DFT results

Within PBE+D3(BJ), a sheet of BiTeCl (P63mc) (2 layers) is found to have a cleavage energy Ecl of 0.35 J/m2. A sheet of 3R-WS2 (R3m) (1 layer) was studied in PBE+D3(BJ), where its cleavage energy Ecl equals 0.55 J/m2. A sheet of HfTiSe4 (C2/m) (2 layers) was studied in PBE+D3(BJ), where its cleavage energy Ecl equals 0.50 J/m2. Within LDA, a 2D sheet of GeBi₂Te₄ (R-3m) (2 ML) is found to have a cleavage energy Ecl of 0.28 J/m2. Within PBEsol+D3, a 2D sheet of InBr₃ (indium(III) bromide) (C2/m) (1 ML) (remark: doubtful: it includes the strain energy of another functional's geometry) is found to have a cleavage energy Ecl of 0.19 J/m2. Within PBE+D3(BJ), a 2D sheet of Hf₂TiS₆ (C2/m) (2 ML) is found to have a cleavage energy Ecl of 0.45 J/m2. A 2D sheet of 2H-tantalum(IV) sulfide (1 ML) was studied in r2SCAN+D3(BJ)-ATM, where its cleavage energy Ecl equals 0.32 J/m2. Within rev-vdW-DF2, a sheet of ZrSn2Se6 (C2/m) (2 layers) is found to have a cleavage energy Ecl of 0.30 J/m2. A 2D sheet of ZrTiSn₂S₈ (P2) (2 ML) was studied in MACE-MPA-0+D3(BJ) (machine-learned potential), where its cleavage energy Ecl equals 0.46 J/m2. A 2D sheet of C (carbon) (R-3m) (3 ML) was studied in rev-vdW-DF2, where its cleavage energy Ecl equals 0.37 J/m2. A 2D sheet of Bi₃Se₄ (R-3m) (1 ML) was studied in PBE+D3(BJ), where its cleavage energy Ecl equals 0.39 J/m2. Within r2SCAN+D3(BJ), a 2D sheet of H₄CdZnO₄ (P2/m) (2 ML) is found to have a cleavage energy Ecl of 0.62 J/m2.